Computed values

- amorphous InGaZnO4 (cooled at 270 K/ps), Ga atom (bonded to 4 O; 3.93 Å from the defect) at an O vacancy holding one H (charge -1; as H on metal; the missing O was bonded to 2 In and 2 Zn; nearest metals Zn at 1.7 Å, Zn at 1.9 Å, In at 2.7 Å, In at 2.7 Å and Ga at 3.2 Å): r2SCAN (remark: such values missed their lab check; a learned potential made the glass; metals trap two of the electrons, and in HSE06 such forms are almost never as stable as charge +1; includes a lasting rearrangement of the glass) NQCC C_Q for Ga-71 -23.6 MHz, quadrupolar asymmetry parameter η_Q 0.73
- am-Ga2O3, Ga atom (bonded to 4 O; 3.80 Å from the defect) at an O vacancy (charge +2; the missing O was bonded to 4 Ga; nearest metals Ga at 2.1 Å, Ga at 2.2 Å, Ga at 2.3 Å, Ga at 2.4 Å and Ga at 3.3 Å): HSE06 on r²SCAN geometries (remark: such values missed their lab check; a learned potential made the glass) NQCC C_Q for Ga-71 24.5 MHz
- amorphous In-Ga-Zn oxide (In:Ga:Zn = 1:2:1), Ga atom (bonded to 4 O; 3.45 Å from the defect) at an O vacancy (charge +2; the missing O was bonded to 1 In and 2 Ga; nearest metals Ga at 2.1 Å, In at 2.4 Å, Ga at 2.5 Å, Ga at 3.2 Å and Ga at 3.4 Å): r2SCAN (remark: such values missed their lab check; a learned potential made the glass) NQCC C_Q for Ga-71 6.7 MHz, quadrupolar asymmetry parameter η_Q 0.88